First-principles data

* orthorhombic SrV2O5(021) surface (Pmmn, orthorhombic): r2SCAN+U E_surf 0.85 J m⁻²
* orthorhombic Ti4CO(110) surface (Imma, orthorhombic): r²SCAN E_surf 1.75 J m⁻²